Calculated properties

La2Si3 [Cmcm], (010) surface
functional: DFT-r2SCAN
E_surf: 0.71 J/m2

La4O4N [R-3m], (10-14) surface
functional: r²SCAN+rVV10
E_surf: 1.08 J/m2

HfNiSi [Pnma], (210) surface, non-spin-polarized
functional: DFT-r2SCAN
E_surf: 2.18 J/m2

Li14Pt5B10C10 [R-3m], (0001) surface
functional: r²SCAN+D4
E_surf: 0.80 J/m2

LaTiGe3 [P6_3/mmc], (10-10) surface
functional: DFT-r2SCAN
E_surf: 1.15 J/m2

Sc5Hf2B13 [Pm], (21-3) surface
functional: DFT-r2SCAN
E_surf: 2.32 J/m2

Na3AuO2 [Ibam], (121) surface
functional: DFT-r2SCAN
E_surf: 0.60 J/m2

Ti2Ni-type Hf2Co, (110) surface, non-spin-polarized
functional: DFT-r2SCAN
E_surf: 2.04 J/m2

LiBiCuSbS4 [Pmn2_1], (103) surface
functional: r²SCAN+D4
E_surf: 0.44 J/m2

WCo2Zn [Fm-3m], (211) surface
functional: DFT-r2SCAN
E_surf: 3.02 J/m2

HgSiI2 [Pmma], (302) surface
functional: r²SCAN+rVV10
remark: perhaps lowered by a distortion
E_surf: 0.10 J/m2

LaIr2Ge2 [I4/mmm], (104) surface
functional: DFT-r2SCAN
E_surf: 1.25 J/m2

Lu2NiAl [Fm-3m], (331) surface
functional: DFT-r2SCAN
E_surf: 1.34 J/m2

NiPtSi [Pnma], (101) surface, non-spin-polarized
functional: DFT-r2SCAN
E_surf: 1.71 J/m2

YCo4B [P6/mmm], (0001) surface
functional: DFT-r2SCAN
E_surf: 2.16 J/m2

SiHSeF [Pm], (100) surface
functional: r²SCAN+rVV10
remark: may be polar
E_surf: 0.17 J/m2